ZnSnO3 with an amorphous structure, reaction Zn-O + H2 → Zn-H + H-O of one molecule with one Zn-O bond, at one 1.88 Å bond selected for low product energy, attacked Zn coordinated by 4 O, leaving O by 3 Zn, Zn–O–Zn angles of 97° and 101° to the breaking bond
functional: PBE0-D3(BJ) on r2SCAN+rVV10 geometries
remark: a learned potential made the glass
calculated Γ-point band gap of the cell before the molecule is introduced: 3.16 eV

a-InGaZnO (In:Ga:Zn = 3:1:1), O atom (neighbours Ga at 1.98 Å (which has 4 O), In at 2.05 Å (4 O), In at 2.06 Å (5 O), Zn at 2.11 Å (4 O); 1.87 Å from the defect) at an O vacancy (charge +2; the missing O was bonded to 3 In and 1 Zn; nearest metals Zn at 2.1 Å, In at 2.3 Å, In at 2.4 Å, In at 2.6 Å and Ga at 3.8 Å)
functional: HSE06 on r2SCAN geometries
remark: such values missed their lab check; a learned potential made the glass
¹⁷O C_Q: -2.28 MHz
quadrupolar asymmetry parameter ηQ: 0.58

the reaction TiCl4* → TiCl3* + Cl* on Si-terminated C54-TiSi2(111) precovered with 3.7 N(CH3)2 per nm², 1.36 nm² cell
functional: harmonic transition-state theory on optB88-vdW//rev-vdW-DF2
remark: the same calculation in rev-vdW-DF2 missed its lab check on clean surfaces' barriers; the surface itself rearranges; the layer rearranges into a higher form than its reference, and a lower one may exist; may be too fast, as any rise to the separated fragments isn't counted
base-10 logarithm of the forward reaction rate constant in s⁻¹ at 200 °C: -2.4
base-10 logarithm of the forward reaction rate constant in s⁻¹ at 300 °C: -0.1
base-10 logarithm of the forward reaction rate constant in s⁻¹ at 400 °C: 1.5
log10 of the unblocked reaction probability per gas-surface encounter at 300 °C (no blocking by the layer): -8.3

bare (111)-oriented gold surface, ordered monolayer of the alcohol C10H5F17O (R-OH → RO* + ½ H2, R = 1H,1H,2H,2H-perfluorodecyl), Γ = 3.43 molecules nm⁻², 1/cell
functional: rev-vdW-DF2
remark: this kind of calculation missed its lab check; such changes were mostly too negative; without the herringbone reconstruction
ΔWF upon coating: 0.95 eV

dimerized Si(100) slab (2×1 reconstruction, one terminal H per dimer atom), band of the C-C stretch of CH2 bonded to C and Si (mixed with the C-C stretch of CH3 bonded to C; rock of CH3 bonded to C; the lower in wavenumber of 2 such; one mode per cell) at the reacting site after the step Si-H* + Si(nPr)Cl3 → Si-Si(nPr)Cl2* + HCl, computational cell 1.2 nm² in area
functional: rev-vdW-DF2
remark: the product may have lower forms
harmonic normal-mode frequency: 884 cm^-1

amorphous Ga-Zn mixed oxide with a molar Ga-to-Zn ratio of 1:5, O atom (bonded to 4 Zn; 3.48 Å from the defect) at interstitial H (charge -1; as a hydroxyl; nearest metals Zn at 2.5 Å, Zn at 2.5 Å, Zn at 2.6 Å, Zn at 2.6 Å and Zn at 2.9 Å)
functional: HSE06 on r2SCAN geometries
remark: such values missed their lab check; a learned potential made the glass; it may ionize in a larger cell; metals trap two of the electrons, and in HSE06 such forms are almost never as stable as charge +1; includes a lasting rearrangement of the glass
¹⁷O C_Q: -3.30 MHz

Ta2AlC (space group P6_3/mmc, no. 194), diffusion of interstitial F
functional: RPBE on rescaled r2SCAN geometries
remark: not checked against measurements
Em (3D diffusion, without ZPE): 7.75 eV
3D diffusion barrier with r2SCAN zero-point correction: 7.78 eV

transition state in the aqueous cleavage of the Si-Cl bond of Si(SiH3)3-Cl (a cluster model of silicon after a halogen's etch) by water, no further explicit waters, etchant at 1 mol/L, direct path with no adduct; at this point: Si-O forms, Si-Cl breaks and H transfer
functional: B3LYP-D4/C-PCM
Si–Cl(leaving group) distance: 2.375 Å
abs(ν_imag): 120 cm^-1
internuclear distance of the nascent Si–O bond: 2.009 Å
∠(incoming group···central atom–leaving group): 77 deg

tetragonal P4mm PbTiO3(001) ferroelectric capacitor with Pt(001) electrodes under short-circuit boundary conditions, 17 cation planes, PbO termination, platinum (fcc) strained to fit the film, abrupt single-domain model, barium replacing every outermost cation at the top interface, polarization pointing away from the top
functional: PBEsol on r2SCAN+rVV10 geometries
remark: the same calculation in HSE06 missed its lab check
φBn at the interface where P points from the electrode into the film: 1.27 eV
φBn at the interface where P points from the film into the electrode: 0.76 eV
p-type SBH (polarization away from the interface): 0.41 eV
depth of the valence-band maximum below the electrode Fermi level (P toward the interface): 0.92 eV

chlorinated (-111) facet of m-HfO2 carrying 9.2 Cl per square nanometre, reaction Hf* + 4 Cl* + 2 CF3COOH(g) → Hf vacancy + HfCl2(CF3COO)2(g) + 2 HCl(g) at a top Hf atom (originally bonded to 4 O and 3 Cl), periodic surface cell, 1.31 nm² in area
functional: ωB97M-V//r2SCAN+rVV10
remark: r2SCAN+rVV10 missed its lab check on which materials etch; includes the strain of a crowded layer; may include a rearrangement of the surface
overall reaction energy, normalised to the number of atoms removed: 1.79 eV

oxygen-vacancy–sulfur complex near the interface of an amorphous Al2O3 film on amorphous InGa3Zn2O8, at a depth of 0.7 Å in amorphous Al2O3 from interface 1
functional: TASK
remark: one site in one model; shallow levels aren't counted; the passivant doesn't stay bonded at the defect; the defect moves or rebonds away from this site; includes a wider rearrangement of the stack; a more oxidized form may be more stable; its depth differs with its charge
energetically favored charge state with the Fermi level at the top of the valence band of amorphous InGa3Zn2O8: 6 e

Si vacancy with added 3 H near the interface of pseudomorphic Si0.75Ge0.25 on Si(001), 3.4 angstroms inside the silicon from interface 1
functional: HISS
remark: one site in one model; one charge is only metastable; the same calculation in HSE06 missed its lab check
Et − Ev (+1/0), Si0.75Ge0.25: -0.02 eV

rhombohedral LaAlO3 (space group R-3c), In on La's site
functional: r2SCAN with HSE06 band edges
remark: r2SCAN misplaces the host's 4f levels; the host's gap may be too narrow
(0/-2) defect level above the top of the valence band: 3.58 eV
(0/-2) defect level below the bottom of the conduction band: 1.74 eV

Ta2N (space group P-31m), Ge migration by the vacancy mechanism, on Ta's site, paired with a vacancy of Ta, rich limits set by the pure elements or spontaneous vacancies, ignoring other compounds
functional: RPBE on r2SCAN geometries
remark: the same calculation in r2SCAN missed its lab check; diffusion in real samples may be far faster
activation energy of diffusion with equilibrium vacancies, Ta-rich: 4.85 eV
activation energy of diffusion with equilibrium vacancies, N-rich: 3.68 eV

V2N (space group P-31m), Na migration by the vacancy mechanism, on V's site, paired with a vacancy of V
functional: r2SCAN meta-GGA
remark: not checked against measurements
impurity–vacancy binding energy (positive if attractive): 0.88 eV

aqueous equilibrium [Cu(CN)(H2O)3] + CN⁻ ⇌ [Cu(CN)2(H2O)]⁻ + 2 H2O, ligand, in any protonation state: cyanide
functional: ωB97M-V/C-PCM//B3LYP-D4 with no outer waters
remark: the same calculation in ωB97M-V/SMD missed its lab check
base-10 logarithm of the binding constant K at 25 °C: 14.1

bare (110) surface of RuAl, ordered monolayer of the phosphonic acid C4H11O3P (R-PO(OH)2 → RPO3H* + ½ H2, R = butyl), Γ = 3.19 molecules nm⁻², 2/cell
functional: BEEF-vdW on rev-vdW-DF2 geometries
remark: this kind of calculation missed its lab check; r2SCAN+rVV10's magnetism here may be an artefact; such changes were mostly too negative
ΔWF upon coating: -1.25 eV

p(2×1)-O/Mo(110) (0.5 ML, threefold hollow), surface Mo atom (bonded to O and 10 Mo, and to Co of the adsorbate; 1.1 Å below the adsorbate-free surface's top heavy atom) beside reacted dicobalt hexacarbonyl tert-butylacetylene (rearranged), surface coverage 0.55 nm⁻²
functional: r2SCAN ΔSCF on r2SCAN+rVV10 geometries
remark: its lab check passed, but had no case like this; other products may be lower
Mo 3d5/2 core-level binding energy (CLBE, Fermi-level reference, aligned to one measured peak): 228.06 eV
ΔEB(Mo 3d5/2) relative to the substrate line: 0.16 eV
Mo 3d5/2 BE shift from the substrate line (initial-state part only): 0.29 eV
final-state term of ΔEB(Mo 3d5/2) relative to the substrate peak: -0.13 eV

ZrSiO4 (space group I41/amd), Ba on Zr's site, with the pure elements as reservoirs
functional: rev-vdW-DF2 with HSE06 band edges
remark: not checked against measurements
defect formation energy at mid-gap: 6.38 eV
preferred defect charge q with the electron chemical potential at mid-gap: -2 e

amorphous In-Ga-Zn oxide (In:Ga:Zn = 1:3:6), O atom (bonded to 1 In, 1 Ga and 1 Zn; 3.22 Å from the defect) at an O vacancy (charge 0; the missing O was bonded to 1 Ga and 2 Zn; nearest metals Zn at 1.3 Å, Ga at 1.6 Å, Ga at 2.8 Å, Zn at 2.9 Å and Zn at 3.4 Å)
functional: r2SCAN meta-GGA
remark: not checked against measurements; a learned potential made the glass; with the core hole its sign may differ
O 1s BE shift (initial state only) vs. mean O BE of the defect-free film: 0.04 eV
initial-state O 1s core-level binding energy shift relative to the same atom in the defect-free structure: -0.21 eV

reaction Si2Cl6* → SiCl2SiCl3* + Cl* on Si-terminated tetragonal MoSi2(112) precovered with 8.1 CO per nm², slab area 1.24 × 10⁻¹⁴ cm² per cell
functional: optB88-vdW//rev-vdW-DF2
remark: the same calculation in rev-vdW-DF2 missed its lab check on clean surfaces' barriers; the layer has a lower arrangement that the search missed; the surface itself rearranges; the layer rearranges into a lower form than its reference; may include a further rebuilding of the surface; only an estimate, as no saddle converged; the clean surface's value is doubtful; it binds differently on the clean surface
ΔETS relative to the clean surface (gas-phase reference for both): 1.32 eV

C (space group Fd-3m), Ge on C's site next to N on C's site, charge 0, spin 1/2, about Cs symmetry, nucleus: C with 4 C at 1.49 to 1.55 Å, 1.49 Å from the atom with the most spin, mean of 2 alike
functional: r2SCAN on HSE06 geometries
remark: in a test radical the isotropic part was over 25% off the all-electron value
¹³C Fermi contact term a: -27.1 MHz
dipolar part of the ¹³C hyperfine interaction, (A∥ − A_iso)/2: 0.97 MHz

amorphous In-Ga-Zn oxide (In:Ga:Zn = 3:2:1), In atom (with a share of the trapped electrons; neighbours O at 2.10, 2.16 and 2.22 Å; nearest metal In at 2.90 Å; 1.87 Å from the defect) at an O vacancy (charge 0; the missing O was bonded to 3 In; nearest metals In at 1.9 Å, In at 1.9 Å, In at 2.5 Å, In at 3.0 Å and Ga at 3.4 Å)
functional: r2SCAN meta-GGA
remark: such values missed their lab check, which had only other elements; a learned potential made the glass
quadrupole coupling constant C_Q of ¹¹⁵In: 314 MHz
quadrupolar asymmetry parameter ηQ: 0.38

α-cristobalite SiO2(101) surface with 4.9 single silanol groups per nm², N atom (in C9H17N2Zr; bonded to 2 C and Zr; accepting an H bond from O; one of 2 alike) of the adsorbed product of the step O-H* + ZrCp(NMe2)3 → O-Zr(C5H5)(NMe2)2* + HNMe2, surface coverage 0.61 nm⁻²
functional: r2SCAN ΔSCF on r2SCAN+rVV10 geometries
remark: not checked against measurements; the product may have lower forms
N 1s core-level binding-energy shift relative to N bonded to 2 C and Zr in gaseous ZrCp(NMe2)3, averaged over 3 such atoms: 0.68 eV
initial-state part of the N 1s shift (relative to N bonded to 2 C and Zr in gaseous ZrCp(NMe2)3, a mean over 3 such atoms): 1.13 eV
final-state (screening) part of the N 1s shift (relative to N bonded to 2 C and Zr in gaseous ZrCp(NMe2)3, a mean over 3 such atoms): -0.45 eV

interstitial-type O defect near the boundary of non-crystalline Al2O3 on non-crystalline SiO2, in a-Al2O3 4.7 Å from interface 1, nearest neighbours 2 Al + 1 O when q = +1, 3 Al when q = -2, EF set at the a-Al2O3 valence-band edge, reference O2 molecules
functional: HISS
remark: one site in one model; includes a wider rearrangement of the stack; not checked against measurements
formation energy for a defect charge of 0: 0.46 eV

chlorinated α-Al2O3(0001) surface with 5.1 nm⁻² terminal Cl and 5.1 nm⁻² bridging OH, surface Al atom (bonded to 3 O and Cl, and to N of the adsorbate; 1.9 Å below the adsorbate-free surface's top heavy atom) beside the adsorbed product of the step O-H* + SiH2(NEt2)2 → O-SiH2(NEt2)* + HNEt2, surface coverage 0.73 nm⁻²
functional: HSE06 ΔSCF on r2SCAN+rVV10 geometries
remark: its lab check passed, but had no case like this; its calibration, in a metal, may not carry over; the product may have lower forms
Al 2p3/2 BE (vs. E_vac of the adsorbate-free surface, one-point calibration to experiment): 81.02 eV

Mo2C (dimolybdenum carbide) (space group Pbcn, no. 60), diffusion of interstitial Cl, transition state (highest barrier) for (010) in-plane diffusion, Cl surrounded by 6 Mo and 4 C, host C off its lattice positions
functional: r2SCAN meta-GGA
Cl vibrational energy ħω (lowest of three modes, frozen host lattice): 33 meV
Cl vibrational energy ħω (middle of three modes, frozen host lattice): 43 meV
highest Cl vibrational frequency ħω in the rigid-lattice approximation: 47 meV

c-indium(III) oxide, Cd dopant on an In site (Cd_In), charge 0, spin 1/2, on the In site with 6 O at a mean 2.19 Å, about C2 symmetry, nucleus: In with 6 O at 2.13 to 2.23 Å, 2.22 Å from the atom with the most spin, mean of 2 alike
functional: PBEsol on HSE06 geometries
remark: the isotropic part lacks core polarization
indium-115 isotropic HFC constant: -39.3 MHz
axial component of the ¹¹⁵In hyperfine tensor, (A∥ − a_iso)/2: 0.80 MHz

nitrogen on the oxygen site near the interface of a-Al2O3 on a-InGaZnO4, distance to interface 2 = 1.4 Å, in a-Al2O3, Al coordination number 3
functional: TASK
remark: one site in one model; shallow levels aren't counted; includes a wider rearrangement of the stack; a more oxidized form may be more stable; a charge that is stable in HSE06 wasn't tried in r2SCAN
energetically favored charge state with the Fermi level at the top of the valence band of amorphous InGaZnO4: 5 e
stable charge q with the Fermi energy at the amorphous InGaZnO4 conduction-band edge: -1 e

diffusion of Mo through the fcc Rh lattice
functional: RPBE
remark: the same calculation in r2SCAN missed its lab check
migration energy of the Mo–vacancy pair on Rh sites: 2.06 eV

wurtzite zinc(II) oxide (space group P6_3mc, no. 186), Te dopant on an O site (Te_O), charge +1, spin 1/2, about C1 symmetry, nucleus: O with 4 Zn at 1.95 to 1.99 Å, 3.42 Å from the atom with the most spin
functional: r2SCAN on HSE06 geometries
oxygen-17 quadrupole coupling constant (QCC): -1.04 MHz
spin density integrated over the atom's Voronoi cell: 0.039 electrons

H interstitial in amorphous In-Mg-O (In:Mg = 5:1), structure 2, 145 atoms per cell
functional: r2SCAN meta-GGA
remark: a learned potential made the glass; not checked against measurements; the RPA puts such levels lower in energy; the trap may ionise in a larger cell
thermodynamic (+1/-1) level measured downwards from the conduction band minimum, with the site optimized separately for each charge state: -1.04 eV